Simulation summary

With HSE06, we obtain for Mn on Ga's site next to a vacancy of N in wurtzite GaN (P63mc) (charge 0, spin 5/2, about Cs symmetry, nucleus: Ga with 4 N at 1.91 to 1.96 Å, 3.19 Å from the atom with the most spin, mean of 2 alike) a ⁶⁹Ga quadrupolar coupling constant CQ of -9.78 MHz, an asymmetry parameter of the electric-field-gradient (EFG) tensor of 0.52, an integrated spin magnetization in the atom's Voronoi volume of 0.010 electrons, a spin-up minus spin-down s occupation in the atom's PAW sphere of 0.002 electrons, a local p-channel spin population (PAW-sphere projection) of 0.003 electrons and an atomic d spin population ρd (PAW sphere) of 0.003 electrons.

Calculations on the AlH3 adsorbate on the Al/Ru-terminated RuAl(110) facet with rev-vdW-DF2 yield a smallest bond length between Al of the adsorbate and Ru of the surface of 2.46 angstrom, a shortest aluminum-aluminum bond from adsorbate to surface of 2.92 angstrom, a smallest bond length between H of the adsorbate and Ru of the surface of 1.66 angstrom and a length of the longest Al-H bond within the adsorbed species of 2.00 angstrom.

Calculations on the Ga_Si-Zr_Si associate in low quartz (SiO2) (net spin 1 μB at charge 0 and 0 μB at charge -1) with DD-r2SCAN (remark: the pair isn't bound at some charges; from an extrapolated curve; such barriers missed their lab check, and real ones can be far lower) yield a classical barrier for hole capture at charge state -1 (configuration-coordinate diagram) of 0.62 eV.

Calculations on a free-standing (112) slab of tetragonal (P42/nmc) ZrO2 with 8 cation layers (indexed on a 3.6 × 3.6 × 5.2 Å cell, bare) with one-shot HSE06 on r2SCAN+rVV10 orbitals and geometries (remark: not checked against measurements; it may have no barrier to the lower form; only metastable; the k-mesh can miss a band edge) yield an ionization energy averaged over both surfaces of 7.11 eV and an electron affinity E_vac − EC (avg. of both sides) of 1.92 eV.

Calculations on an F atom (bonded to C, and to Ti of the surface) of intact adsorbed CF3 on bare TiSi2 (001) substrate (C54 phase) (coverage 0.64 per nm²) with r2SCAN+rVV10 (remark: the thin slab distorts; the surface is metastable, as it has a lower form) yield a bond distance R(F–C) of 1.46 angstrom, an interatomic distance of the F-Ti bond (adsorbate to substrate) of 2.24 angstrom and a vertical position with respect to the top non-H surface atom prior to adsorption of 2.0 angstrom.

Calculations on the reaction OH* → H* + O* on Si-terminated Mo3Si(110) precovered with 17.7 O per nm² (1.35 nm² cell) with harmonic transition-state theory on optB88-vdW//rev-vdW-DF2 (remark: the same calculation in rev-vdW-DF2 missed its lab check on clean surfaces' barriers; the surface itself rearranges; the layer rearranges into a lower form than its reference; the layer has a lower arrangement that the search missed; the barrier may be too high, as the path starts above the reactants' lowest state; counts from the reactant's rearranged layer; the top may be too high, as its layer is in a higher form than the reactant's; may include a further rebuilding of the surface; may be too fast, as any rise to the separated fragments isn't counted) yield a log₁₀ of the forward rate constant kf (s⁻¹) at 200 °C of -16.1, a log₁₀ of the forward rate constant kf (s⁻¹) at 300 °C of -11.1 and a log₁₀ of the forward rate constant kf (s⁻¹) at 400 °C of -7.6.

Calculations on F_C substitutional defect at a 90° Shockley partial with Si core in SiC (F-43m) (Burgers vector 1/6⟨112⟩, line along ⟨110⟩, glide plane (111), core structure: glide set, with the double-period reconstruction, one defect per 12.3 Å of line) with r2SCAN (remark: not checked against measurements; an electronic state is unsure) yield a (+1/0) transition level above the bulk valence band maximum for the defect at the dislocation core of 1.64 eV, a bulk defect level (+3/+2) above Ev of 0.66 eV and a bulk defect level (+2/+1) above Ev of 0.87 eV.

With HSE06 ΔSCF on r2SCAN geometries, we obtain for an O atom (neighbours Zn at 1.97 Å (which has 4 O), In at 2.10 Å (5 O), Zn at 2.10 Å (4 O), In at 2.33 Å (6 O); 1.61 Å from the defect) at an O vacancy (charge +2; the missing O was bonded to 1 In and 2 Zn; nearest metals Zn at 2.0 Å, Zn at 2.1 Å, In at 2.3 Å, Zn at 3.2 Å and In at 3.6 Å) in amorphous In-Zn oxide (In:Zn = 5:1) (remark: not checked against measurements; a learned potential made the glass; without the cell's charged background, about 0.2 eV higher per unit of positive charge) a XPS chemical shift ΔEb of the O 1s level relative to its mean in the defect-free film of 0.37 eV.